Computed values

Compound & Case & Functional & Remark & Result \\
\hline
T-phase (P42/nmc) ZrO2 (101) film with 6 layers of metal ions and vacuum on both sides & indexed on a 3.6 × 3.6 × 5.2 Å cell, with 2 H2O taken up on each face, doped with 1 Sr for Zr and 1 O vacancy per 45 Å² cell, dopants in the second cation layer & LDA on r²SCAN+rVV10 geometries & not checked against measurements; includes a lasting rearrangement of the host & E_sol vs. SrO (rock salt, consumed) and ZrO2 (monoclinic, released) -0.560 eV per Sr \\
free-standing slab model of the anatase (I41/amd) TiO2 (101) surface containing 6 cation layers & (2×1) slab cell, clean, 1 Sr-for-Ti substitution and 1 V_O per 39 Å² surface unit cell, dopants at the slab centre & LDA on r²SCAN+rVV10 geometries & not checked against measurements & solution energy (taking up rock-salt SrO and giving off rutile TiO2) 1.518 eV per Sr; absolute change on doping in the vacuum-level difference between the two faces 0.38 eV \\